{"compound": "A-gadolinia", "system": "(11-20) biaxial strain, ε = -1.6%", "method": "DFT (PBEsol)", "unit-cell parameter c [Å]": 5.741, "theoretical density [g/cc]": 8.815, "mean nearest-neighbour distance [Å]": 2.284, "minimum distance from Gd to its nearest neighbors [Å]": 2.226, "longest Gd–X distance (X = first-shell neighbor) [Å]": 2.589, "out-of-plane strain ε⊥ for the (11-20) orientation [%]": 1.647, "experiment": "unstrained Gd2O3 (cubic D5_3, Ia-3): density 7.407 g/cm³"}